Calculated properties

## Zn3WN4 (Pmn21), neutral Zn vacancy
r²SCAN with the RPA's correction results
energy of a vacancy of Zn with the RPA's correction: 5.49 eV